Relaxed structures from a DFT study of a Si vacancy near the interface of SiO2 on Si0.75Ge0.25(001) strained to Si

They can include metastable forms and reference structures, such as a clean host or a free molecule. Learned potentials proposed many of the starting structures, and made any amorphous part.

A periodic cell (Ge20H6O69Si112, charge -1, net moment 1 μB), relaxed in r2SCAN:
207
Lattice="10.8886 0 0 0 10.8886 0 0.5327 0.1803 30.2467" pbc="T T T"
O 2.839 8.185 0.123
O 8.346 2.705 0.225
Si 4.428 4.126 0.64
Si 1.677 7.098 0.583
Si 3.953 9.31 0.614
Si 1.304 1.264 0.684
Si 7.266 1.565 0.745
Si 9.175 9.101 0.743
Si 9.464 3.764 0.829
Si 7.489 7.37 0.75
Si 2.836 5.416 1.84
Si 5.612 8.199 1.921
Si 2.851 0.032 1.954
Si 5.717 2.777 2.044
Si 8.36 5.517 1.959
Si 0.133 8.205 1.96
Si 8.317 10.852 2.078
Si 0.07 2.587 2.159
Si 4.241 6.774 3.248
Si 4.25 1.399 3.304
Si 1.533 4.054 3.299
Si 1.51 9.55 3.34
Si 7.042 4.147 3.393
Si 9.746 6.796 3.361
Si 6.889 9.545 3.389
Si 9.643 1.27 3.513
Si 2.917 8.171 4.648
Si 2.92 2.757 4.692
Ge 0.189 5.403 4.747
Ge 5.58 5.451 4.735
Si 8.349 8.184 4.686
Si 8.355 2.755 4.777
Ge 0.17 10.826 4.833
Ge 5.551 10.911 4.77
Ge 1.575 1.399 6.143
Si 4.239 4.072 6.14
Ge 1.591 6.823 6.12
Ge 7.003 6.847 6.128
Si 4.208 9.5 6.13
Ge 6.978 1.401 6.165
Si 9.716 4.057 6.172
Si 9.67 9.463 6.173
Si 5.603 2.758 7.536
Si 2.932 5.443 7.533
Si 8.37 5.446 7.506
Si 0.185 8.153 7.525
Si 5.608 8.2 7.516
Si 2.905 10.876 7.523
Si 8.351 10.867 7.519
Si 0.188 2.733 7.553
Si 9.704 1.342 8.877
Si 4.247 1.381 8.867
Si 1.569 4.088 8.898
Si 7.013 4.096 8.866
Si 4.282 6.827 8.893
Si 9.717 6.804 8.881
Si 1.565 9.503 8.888
Si 6.985 9.532 8.894
Si 8.384 2.753 10.215
Si 8.356 8.159 10.235
Si 2.939 2.74 10.26
Ge 0.199 5.451 10.288
Ge 5.657 5.453 10.281
Si 2.964 8.2 10.28
Ge 11.047 10.83 10.274
Ge 5.605 10.922 10.267
Ge 1.587 1.341 11.641
Si 9.71 4.061 11.638
Ge 6.982 1.471 11.655
Si 4.288 4.083 11.663
Ge 7.076 6.796 11.73
Ge 1.586 6.869 11.709
Si 4.314 9.54 11.707
Si 9.672 9.454 11.666
Si 8.33 10.905 12.933
Si 11.1 2.733 12.97
Si 3.003 5.459 13.044
Si 5.629 2.821 13.126
Si 8.481 5.412 13.104
Si 10.956 8.086 13.102
Si 5.745 8.249 13.089
Si 2.923 10.868 13.076
Si 9.698 1.346 14.241
Si 1.628 4.041 14.318
Si 4.235 1.423 14.428
Si 4.353 6.904 14.382
Si 1.466 9.501 14.357
Si 7.06 4.146 14.517
Si 7.04 9.704 14.478
Si 9.593 6.831 14.571
O 8.219 9.207 15.552
Si 11.045 10.959 15.605
Si 8.365 2.573 15.735
Ge 11.086 5.323 15.681
Si 2.806 8.113 15.678
Si 3.02 2.876 15.813
Ge 5.847 5.779 15.897
Ge 5.504 10.925 15.861
Si 10.11 3.541 16.925
Si 4.194 4.537 17.044
Si 1.768 6.472 17.02
O 2.224 2.144 17.091
Si 3.882 9.61 17.069
Si 7.213 1.051 17.172
Si 0.644 1.688 17.207
Si 8.318 9.077 17.18
O 2.985 5.518 17.6
Ge 6.81 7.293 17.729
H 2.888 10.549 17.66
O 8.044 10.615 17.728
O 9.751 8.639 17.852
O 4.944 3.87 18.336
H 9.762 3.901 18.32
O 1.002 7.12 18.313
O 6.786 1.95 18.474
O 11.168 1.134 18.705
Si 5.113 8.576 18.726
Si 10.467 7.596 18.889
Si 6.259 3.341 19.106
O 9.493 6.314 19.148
O 7.456 4.442 19.153
Si 7.911 5.991 19.419
O 5.757 9.854 19.564
O 4.414 7.633 19.877
Si 10.855 1.258 20.273
O 10.817 8.312 20.298
O 5.778 3.049 20.613
O 9.259 1.219 20.664
O 0.604 2.639 20.804
O 7.739 6.275 21.027
O 0.61 10.824 20.976
O 4.503 0.775 21.132
Si 5.533 10.424 21.058
O 3.186 3.013 21.224
Si 10.796 9.439 21.442
Si 4.621 2.35 21.487
Si 4.444 7.706 21.491
O 1.516 4.994 21.641
O 6.946 10.984 21.592
Si 1.691 3.364 21.741
Si 8.522 0.303 21.795
O 9.235 9.738 21.786
O 2.943 7.323 21.946
O 4.91 9.202 21.941
O 5.454 6.647 22.177
Si 6.951 6.094 22.426
Si 2.237 6.047 22.634
O 0.664 8.969 22.781
O 6.933 4.535 22.883
O 5.105 2.559 23.023
O 8.722 0.984 23.246
O 1.405 2.814 23.236
O 3.399 5.194 23.37
O 7.614 6.957 23.632
Si 6.146 3.489 23.842
O 1.213 6.605 23.755
H 1.89 3.18 23.981
Si 0.572 8.053 24.099
O 9.928 7.826 24.488
Si 8.064 1.195 24.699
O 7.144 2.527 24.668
O 5.316 4.369 24.921
Si 3.882 5.095 24.897
Si 8.523 7.223 24.943
O 7.181 10.767 25.106
O 1.33 8.754 25.33
O 4 6.568 25.539
O 2.732 4.161 25.559
O 9.281 1.446 25.735
O 8.74 5.816 25.731
O 7.877 8.33 25.943
O 5.375 8.853 25.943
Si 6.835 9.556 26.139
H 2.818 10.651 26.059
O 0.72 2.684 26.4
Si 4.472 7.676 26.623
Si 2.085 9.483 26.56
Si 10.108 2.24 26.868
Si 1.996 3.561 26.86
O 9.315 3.619 27.214
Si 8.938 5.201 27.217
O 3.144 8.407 27.199
O 3.067 2.624 27.625
O 5.22 4.186 27.648
O 6.898 10.217 27.621
O 1.008 9.979 27.665
O 1.59 4.816 27.781
O 5.322 6.864 27.754
O 5.351 1.477 27.96
O 7.544 5.393 28.003
O 10.137 6.037 27.951
O 10.289 1.199 28.102
Si 4.536 2.84 28.262
Si 5.967 5.479 28.31
Si 6.14 0.261 28.706
Si 0.56 5.548 28.784
Si 11.009 10.779 28.757
O 9.934 9.751 29.407
O 1.373 6.747 29.502
O 5.097 10.212 29.515
H 7.751 7.313 29.559
O 7.217 0.956 29.681
O 10.936 4.448 29.838
O 4.438 3.128 29.852
O 5.755 5.393 29.92
O 1.024 0.351 30.01
H 2.372 2.43 29.993

A periodic cell (Ge20H6O69Si112), relaxed in HSE06:
207
Lattice="10.8886 0 0 0 10.8886 0 0.5327 0.1803 30.2467" pbc="T T T"
O 2.838 8.183 0.162
O 8.341 2.706 0.257
Si 4.425 4.117 0.628
Si 1.681 7.089 0.596
Si 3.956 9.306 0.636
Si 1.299 1.262 0.701
Si 9.17 9.097 0.747
Si 7.267 1.559 0.757
Si 9.457 3.77 0.845
Si 7.479 7.37 0.767
Si 2.842 5.414 1.845
Si 5.605 8.195 1.94
Si 2.839 0.025 1.966
Si 5.7 2.765 2.041
Si 8.34 5.517 1.971
Si 0.12 8.195 1.961
Si 8.314 10.845 2.085
Si 0.071 2.595 2.168
Si 4.231 1.4 3.305
Si 1.526 4.064 3.3
Si 4.228 6.773 3.255
Si 1.491 9.546 3.339
Si 7.016 4.144 3.39
Si 9.721 6.802 3.364
Si 6.878 9.545 3.392
Si 9.634 1.273 3.509
Si 2.896 8.171 4.643
Si 2.901 2.759 4.689
Ge 0.165 5.407 4.737
Ge 5.557 5.446 4.737
Si 8.323 8.187 4.691
Si 8.334 2.754 4.764
Ge 0.148 10.821 4.833
Ge 5.53 10.909 4.761
Ge 1.548 1.404 6.136
Si 4.209 4.075 6.138
Ge 1.555 6.832 6.108
Ge 6.973 6.844 6.13
Si 4.184 9.503 6.118
Ge 6.95 1.403 6.151
Si 9.686 4.062 6.155
Si 9.632 9.473 6.173
Si 0.156 2.745 7.536
Si 5.569 2.752 7.52
Si 2.886 5.447 7.514
Si 8.335 5.431 7.501
Si 0.14 8.154 7.51
Si 5.572 8.204 7.508
Si 2.88 10.877 7.506
Si 8.316 10.884 7.52
Si 1.515 9.517 8.849
Si 4.21 1.386 8.852
Si 9.667 1.379 8.868
Si 1.533 4.092 8.886
Si 6.972 4.075 8.857
Si 4.22 6.834 8.867
Si 9.678 6.795 8.864
Si 6.947 9.539 8.879
Si 2.902 2.749 10.244
Si 8.334 2.748 10.244
Ge 5.577 5.426 10.226
Si 2.881 8.205 10.243
Si 8.322 8.159 10.203
Ge 11.032 10.876 10.234
Ge 11.037 5.44 10.283
Ge 5.562 10.925 10.253
Ge 1.547 1.382 11.644
Ge 6.967 6.8 11.633
Si 9.654 9.494 11.584
Si 4.202 9.564 11.646
Ge 6.942 1.431 11.679
Si 4.236 4.077 11.66
Si 9.668 4.07 11.666
Ge 1.548 6.845 11.697
Si 8.287 10.809 12.941
Si 11.04 2.73 13.013
Si 5.6 8.223 12.962
Si 10.977 8.208 13.033
Si 5.595 2.821 13.115
Si 8.328 5.434 13.052
Si 2.952 5.452 13.057
Si 2.898 10.914 13.072
Si 9.628 1.297 14.229
Si 1.523 4.111 14.35
Si 7.121 9.328 14.332
Si 4.28 1.387 14.437
Si 4.303 6.905 14.373
Si 9.501 6.959 14.371
Si 1.467 9.563 14.373
Si 6.983 4.165 14.521
Si 8.33 2.594 15.68
Si 2.789 8.145 15.683
Si 10.826 10.782 15.666
Si 2.99 2.882 15.825
Ge 10.94 5.464 15.764
Ge 5.665 10.754 15.78
Ge 5.842 5.844 15.911
O 9.832 9.564 16.238
Si 10.06 3.536 16.904
O 2.138 2.036 16.971
Si 4.007 9.555 17.049
Si 7.224 1.083 17.133
Si 4.141 4.602 17.076
Si 1.704 6.584 17.08
Si 0.562 1.622 17.19
Si 8.788 9.285 17.458
O 2.888 5.551 17.578
Ge 7.128 7.41 17.606
H 3.111 10.566 17.678
O 8.14 10.759 17.775
O 6.687 2.032 18.346
H 9.68 3.843 18.3
O 4.888 3.969 18.376
O 0.998 7.26 18.388
O 11.14 1.105 18.698
Si 5.328 8.558 18.667
O 9.71 8.818 18.72
Si 6.233 3.403 19.072
O 7.436 4.5 19.081
O 9.632 6.228 19.296
Si 10.574 7.557 19.281
Si 8.008 5.999 19.418
O 5.842 9.876 19.507
O 4.704 7.528 19.785
Si 10.918 1.163 20.291
O 5.826 3.061 20.581
O 9.341 1.126 20.714
O 11.075 8.035 20.742
O 0.698 2.53 20.81
O 0.704 10.704 20.913
O 7.746 6.271 21.007
Si 5.613 10.384 21.024
O 4.629 0.763 21.113
O 3.252 2.962 21.229
Si 4.54 7.639 21.398
Si 4.702 2.333 21.479
O 1.56 4.92 21.63
Si 10.952 9.393 21.621
O 7.047 10.833 21.59
O 3.019 7.225 21.739
Si 8.604 0.213 21.845
Si 1.756 3.297 21.75
O 4.92 9.158 21.835
O 9.377 9.681 21.883
O 5.51 6.638 22.201
Si 7.007 6.088 22.435
Si 2.293 6.032 22.552
O 6.989 4.534 22.897
O 5.197 2.542 23.003
O 0.81 9.164 23.027
O 1.475 2.755 23.243
O 8.732 0.949 23.27
O 3.438 5.219 23.353
O 1.296 6.663 23.646
O 7.684 6.952 23.624
Si 6.195 3.488 23.85
H 1.902 3.173 23.994
Si 0.655 8.045 24.179
O 10 7.763 24.465
Si 8.091 1.192 24.722
O 7.19 2.534 24.684
O 5.322 4.351 24.904
Si 3.902 5.105 24.883
Si 8.582 7.216 24.942
O 7.2 10.783 25.149
O 2.734 4.197 25.548
O 4.038 6.564 25.549
O 1.349 8.563 25.522
O 9.323 1.44 25.737
O 8.758 5.817 25.75
O 7.958 8.355 25.918
O 5.445 8.814 25.946
H 2.804 10.57 26.034
Si 6.885 9.545 26.154
O 0.762 2.676 26.393
Si 4.542 7.65 26.64
Si 2.136 9.415 26.645
Si 10.156 2.228 26.865
Si 2.032 3.559 26.85
O 9.367 3.607 27.212
Si 8.984 5.186 27.223
O 3.253 8.399 27.272
O 3.122 2.622 27.58
O 6.917 10.184 27.648
O 5.307 4.142 27.655
O 5.396 6.82 27.747
O 1.624 4.772 27.821
O 1.094 9.954 27.762
O 10.189 6.022 27.939
O 5.367 1.446 27.988
O 7.61 5.366 28.043
O 10.344 1.173 28.086
Si 4.572 2.824 28.256
Si 6.03 5.442 28.32
Si 6.161 0.236 28.725
Si 0.589 5.53 28.795
Si 11.031 10.763 28.786
O 9.936 9.741 29.415
O 1.401 6.726 29.515
H 7.734 7.31 29.58
O 5.124 10.199 29.553
O 7.234 0.941 29.697
O 4.418 3.136 29.838
O 10.929 4.466 29.867
O 5.781 5.368 29.926
H 2.382 2.39 29.98
O 0.976 0.349 30.08

A periodic cell (Ge20H6O69Si112, charge -1, net moment 1 μB), relaxed in HSE06:
207
Lattice="10.8886 0 0 0 10.8886 0 0.5327 0.1803 30.2467" pbc="T T T"
O 2.836 8.187 0.16
O 8.339 2.708 0.257
Si 4.424 4.122 0.634
Si 1.68 7.092 0.603
Si 3.954 9.308 0.641
Si 1.3 1.267 0.707
Si 7.264 1.562 0.763
Si 7.479 7.376 0.776
Si 9.171 9.102 0.756
Si 9.453 3.772 0.851
Si 2.84 5.418 1.852
Si 5.602 8.199 1.947
Si 2.837 0.028 1.972
Si 5.698 2.769 2.047
Si 8.339 5.52 1.979
Si 0.119 8.197 1.97
Si 8.31 10.85 2.092
Si 0.066 2.597 2.173
Si 4.228 1.403 3.314
Si 1.522 4.066 3.308
Si 4.226 6.778 3.264
Si 1.489 9.549 3.349
Si 7.014 4.147 3.398
Si 9.721 6.804 3.373
Si 6.873 9.551 3.402
Si 9.63 1.277 3.519
Si 2.898 2.762 4.699
Ge 5.555 5.45 4.746
Si 2.893 8.175 4.655
Si 8.32 8.19 4.697
Si 8.331 2.758 4.776
Ge 0.164 5.41 4.751
Ge 0.145 10.825 4.842
Ge 5.527 10.915 4.776
Ge 1.544 1.408 6.147
Si 4.206 4.08 6.148
Ge 1.554 6.836 6.123
Ge 6.971 6.85 6.14
Si 4.178 9.508 6.134
Ge 6.948 1.411 6.167
Si 9.683 4.065 6.171
Si 9.627 9.475 6.18
Si 5.566 2.763 7.536
Si 8.333 5.44 7.512
Si 2.889 5.452 7.53
Si 0.132 8.157 7.522
Si 5.571 8.209 7.52
Si 2.87 10.881 7.523
Si 8.313 10.884 7.53
Si 0.151 2.744 7.552
Si 4.207 1.391 8.863
Si 9.662 1.372 8.884
Si 1.529 4.098 8.896
Si 6.971 4.092 8.873
Si 4.225 6.841 8.885
Si 9.674 6.801 8.883
Si 1.499 9.52 8.867
Si 6.945 9.543 8.895
Si 8.331 2.754 10.245
Si 2.875 8.211 10.248
Si 8.318 8.165 10.226
Si 2.899 2.755 10.252
Ge 11.037 5.443 10.298
Ge 5.596 5.454 10.259
Ge 5.559 10.933 10.266
Ge 11.007 10.86 10.269
Ge 1.539 1.382 11.645
Si 9.626 9.484 11.644
Ge 6.95 1.438 11.686
Si 4.238 4.09 11.662
Si 9.658 4.069 11.672
Ge 6.981 6.827 11.691
Ge 1.54 6.863 11.708
Si 4.199 9.562 11.651
Si 11.037 2.727 13.013
Si 5.611 8.282 12.996
Si 8.228 10.801 12.982
Si 5.594 2.831 13.111
Si 2.953 5.463 13.052
Si 8.376 5.452 13.079
Si 10.95 8.163 13.074
Si 2.895 10.921 13.069
Si 9.617 1.29 14.224
Si 1.547 4.093 14.342
Si 4.254 1.422 14.439
Si 4.306 6.924 14.362
Si 7.07 9.373 14.449
Si 1.466 9.555 14.356
Si 6.999 4.171 14.505
Si 9.526 6.915 14.488
Si 8.33 2.595 15.68
Ge 10.995 5.409 15.741
Si 2.787 8.147 15.683
Si 10.841 10.783 15.652
Si 2.989 2.895 15.807
Ge 5.59 10.823 15.772
Ge 5.848 5.847 15.886
O 9.88 9.562 16.253
Si 10.073 3.523 16.899
O 2.147 2.051 16.97
Si 7.198 1.083 17.114
Si 4.15 4.607 17.057
Si 1.712 6.564 17.066
Si 3.981 9.575 17.055
Si 0.573 1.621 17.173
Si 8.775 9.272 17.409
O 2.918 5.566 17.594
Ge 7.129 7.404 17.568
H 3.051 10.518 17.739
O 8.111 10.739 17.728
H 9.701 3.84 18.297
O 6.712 2.02 18.368
O 4.901 3.956 18.352
O 0.985 7.251 18.365
Si 5.333 8.56 18.637
O 11.159 1.094 18.69
O 9.677 8.809 18.703
Si 6.24 3.399 19.059
O 7.439 4.497 19.09
Si 10.56 7.558 19.248
O 9.626 6.224 19.296
Si 7.998 6.006 19.399
O 5.855 9.868 19.501
O 4.711 7.532 19.772
Si 10.916 1.159 20.272
O 5.815 3.071 20.574
O 9.337 1.12 20.7
O 11.07 8.038 20.714
O 0.684 2.527 20.812
O 0.7 10.707 20.914
O 7.744 6.276 21.001
Si 5.614 10.381 21.008
O 4.629 0.761 21.101
O 3.243 2.952 21.231
Si 4.542 7.642 21.377
Si 4.7 2.331 21.464
O 1.559 4.918 21.624
Si 10.944 9.387 21.597
O 7.041 10.837 21.594
Si 1.747 3.293 21.743
O 3.022 7.224 21.729
Si 8.602 0.209 21.829
O 4.917 9.16 21.827
O 9.37 9.676 21.873
O 5.506 6.642 22.197
Si 7.003 6.091 22.42
Si 2.296 6.031 22.538
O 6.984 4.538 22.893
O 5.192 2.538 22.993
O 0.799 9.154 23.009
O 1.465 2.761 23.242
O 8.737 0.943 23.26
O 3.438 5.218 23.346
O 1.3 6.659 23.639
O 7.677 6.95 23.622
Si 6.191 3.486 23.836
H 1.901 3.182 23.986
Si 0.652 8.04 24.163
O 10 7.752 24.463
Si 8.095 1.194 24.708
O 7.19 2.533 24.669
O 5.318 4.34 24.899
Si 3.904 5.105 24.874
Si 8.577 7.215 24.934
O 7.204 10.787 25.148
O 2.732 4.209 25.55
O 4.049 6.565 25.539
O 1.346 8.567 25.506
O 9.325 1.448 25.725
O 8.75 5.818 25.751
O 7.958 8.358 25.912
O 5.446 8.819 25.947
H 2.801 10.57 26.033
Si 6.887 9.55 26.152
O 0.763 2.682 26.394
Si 4.543 7.65 26.633
Si 2.13 9.413 26.635
Si 10.155 2.23 26.859
Si 2.034 3.566 26.851
O 9.364 3.608 27.209
Si 8.983 5.188 27.222
O 3.248 8.394 27.26
O 3.126 2.627 27.576
O 6.917 10.188 27.647
O 5.311 4.144 27.654
O 5.396 6.821 27.743
O 1.625 4.774 27.827
O 1.087 9.948 27.753
O 10.191 6.023 27.934
O 5.365 1.447 27.99
O 7.611 5.368 28.046
O 10.342 1.17 28.075
Si 4.574 2.827 28.258
Si 6.03 5.445 28.322
Si 6.161 0.237 28.729
Si 0.587 5.532 28.799
Si 11.032 10.764 28.783
O 9.939 9.747 29.42
O 1.398 6.729 29.518
H 7.735 7.317 29.587
O 5.123 10.198 29.552
O 7.233 0.945 29.698
O 4.418 3.143 29.837
O 10.921 4.468 29.865
O 5.777 5.372 29.925
H 2.385 2.403 29.994
O 0.989 0.36 30.062

A periodic cell (Ge20H6O69Si112, charge -2), relaxed in HSE06:
207
Lattice="10.8886 0 0 0 10.8886 0 0.5327 0.1803 30.2467" pbc="T T T"
O 2.854 8.206 0.172
O 8.346 2.733 0.264
Si 1.7 7.114 0.621
Si 1.318 1.256 0.706
Si 4.426 4.114 0.655
Si 3.969 9.327 0.654
Si 7.278 1.581 0.771
Si 7.49 7.385 0.776
Si 9.188 9.102 0.755
Si 9.463 3.784 0.875
Si 2.842 5.42 1.852
Si 5.614 8.207 1.946
Si 2.854 0.04 1.986
Si 8.342 5.532 1.986
Si 0.131 8.206 1.978
Si 5.706 2.769 2.059
Si 8.321 10.857 2.08
Si 0.075 2.586 2.17
Si 4.239 1.41 3.324
Si 1.522 4.069 3.299
Si 4.228 6.783 3.254
Si 1.495 9.56 3.35
Si 7.014 4.158 3.397
Si 9.728 6.815 3.374
Si 6.882 9.565 3.391
Si 9.63 1.278 3.513
Si 2.896 8.176 4.644
Si 2.898 2.773 4.689
Ge 0.165 5.41 4.743
Ge 5.548 5.455 4.734
Si 8.327 8.208 4.685
Ge 5.535 0.029 4.775
Si 8.33 2.763 4.763
Ge 0.141 10.828 4.831
Ge 1.536 1.415 6.118
Si 4.198 4.09 6.139
Ge 1.553 6.84 6.111
Ge 6.967 6.864 6.102
Si 4.18 9.506 6.12
Ge 6.947 1.423 6.159
Si 9.677 4.069 6.155
Si 9.627 9.49 6.177
Si 0.143 2.74 7.523
Si 5.557 2.771 7.521
Si 2.881 5.457 7.522
Si 8.317 5.458 7.47
Si 0.131 8.165 7.505
Si 5.576 8.204 7.496
Si 2.857 10.886 7.482
Si 8.308 10.899 7.524
Si 4.185 1.386 8.822
Si 6.954 4.129 8.835
Si 9.652 6.811 8.839
Si 1.503 9.531 8.841
Si 9.654 1.392 8.874
Si 1.511 4.086 8.864
Si 4.232 6.843 8.864
Si 6.942 9.54 8.867
Si 2.882 2.744 10.217
Si 8.313 2.807 10.199
Ge 10.995 5.435 10.228
Si 2.895 8.228 10.211
Si 8.315 8.171 10.204
Ge 5.52 10.906 10.207
Ge 11.003 10.862 10.239
Ge 5.578 5.452 10.26
Ge 6.882 1.481 11.548
Ge 1.53 1.376 11.62
Si 4.208 4.063 11.642
Ge 1.55 6.824 11.578
Si 9.641 9.476 11.621
Si 9.616 4.121 11.658
Ge 6.96 6.861 11.674
Si 4.196 9.564 11.661
Si 8.21 10.908 12.801
Si 11.014 2.754 12.936
Si 2.913 5.464 12.982
Si 11.052 8.129 12.977
Si 5.554 8.232 13.03
Si 5.549 2.773 13.072
Si 8.269 5.45 13.088
Si 2.865 10.909 13.069
Si 9.574 1.343 14.105
Si 1.526 4.078 14.274
Si 6.939 9.661 14.296
Si 4.26 6.807 14.371
Si 9.678 6.834 14.382
Si 1.519 9.476 14.365
Si 4.187 1.409 14.466
Si 6.832 4.17 14.473
Si 10.547 10.502 15.337
Si 8.272 2.64 15.548
Ge 8.802 8.766 15.499
Ge 11.024 5.368 15.697
Si 2.888 2.883 15.796
Si 2.907 8.143 15.769
Ge 5.812 5.845 15.932
Ge 5.54 10.877 15.853
O 10.925 0.272 16.791
Si 9.944 3.574 16.846
O 1.986 2.016 16.889
Si 4.027 4.61 16.986
Si 1.652 6.598 17.038
Si 7.169 1.248 17.083
Si 4.514 9.158 17.216
Si 0.45 1.738 17.348
O 2.789 5.551 17.588
O 8.104 10.955 17.716
Si 8.172 9.29 17.762
H 9.439 4.016 18.165
O 0.757 7.254 18.246
H 3.666 9.95 18.169
O 6.719 2.264 18.285
O 4.685 3.927 18.322
O 9.582 9.002 18.605
Si 6.2 8.264 18.831
O 11.197 1.566 18.944
Si 6.092 3.567 19.013
O 7.124 4.813 19.051
O 9.233 6.465 19.065
Si 10.335 7.658 19.103
Si 7.641 6.315 19.506
O 4.976 7.503 19.832
O 6.245 9.7 19.758
Si 10.824 1.227 20.449
O 5.723 3.156 20.532
O 10.9 8.014 20.596
O 9.226 1.121 20.795
O 0.568 10.669 20.854
O 4.713 0.739 20.97
Si 5.672 10.333 21.109
O 7.804 6.251 21.16
O 0.545 2.445 21.296
O 3.182 2.809 21.284
Si 4.697 2.292 21.415
Si 4.612 7.632 21.383
Si 10.824 9.335 21.515
O 3.083 7.128 21.645
O 1.584 4.839 21.757
Si 8.554 0.189 21.946
O 4.83 9.175 21.885
O 9.265 9.627 21.872
O 6.965 10.891 21.924
Si 1.772 3.221 21.964
O 5.541 6.709 22.349
Si 2.372 6.004 22.549
Si 7.017 6.102 22.541
O 5.226 2.484 22.943
O 0.726 9.086 22.903
O 6.966 4.543 22.998
O 8.884 0.87 23.378
O 3.519 5.209 23.376
O 1.687 2.764 23.509
O 1.419 6.689 23.662
O 7.714 6.946 23.745
Si 6.183 3.416 23.844
Si 0.7 8.052 24.127
H 2.11 3.291 24.189
O 10.089 7.7 24.557
O 7.204 2.468 24.661
Si 8.146 1.165 24.766
Si 3.955 5.083 24.905
O 5.287 4.19 24.956
Si 8.649 7.199 25.02
O 7.267 10.755 25.214
O 1.431 8.704 25.402
O 2.725 4.282 25.605
O 4.17 6.533 25.564
O 9.326 1.47 25.829
O 8.798 5.79 25.821
O 8.046 8.343 26.015
O 5.515 8.803 25.994
H 2.902 10.627 26.118
Si 6.956 9.525 26.213
O 0.775 2.716 26.459
Si 2.186 9.447 26.612
Si 4.592 7.642 26.656
Si 10.181 2.244 26.937
Si 2.052 3.595 26.893
O 3.264 8.376 27.225
O 9.389 3.61 27.325
Si 9.01 5.188 27.298
O 3.159 2.646 27.579
O 5.347 4.161 27.69
O 1.112 9.937 27.731
O 6.954 10.177 27.704
O 5.412 6.838 27.811
O 1.661 4.788 27.894
O 5.393 1.457 27.988
O 10.213 6.04 27.995
O 10.398 1.176 28.141
O 7.635 5.387 28.111
Si 4.604 2.837 28.266
Si 6.052 5.46 28.372
Si 6.179 0.251 28.743
Si 0.615 5.553 28.846
Si 11.081 10.739 28.791
O 9.977 9.727 29.418
O 1.416 6.768 29.536
H 7.744 7.337 29.588
O 5.126 10.231 29.568
O 7.245 0.972 29.707
O 4.434 3.138 29.848
O 10.959 4.493 29.92
H 2.381 2.39 29.977
O 5.793 5.374 29.971
O 1.054 0.3 30.076
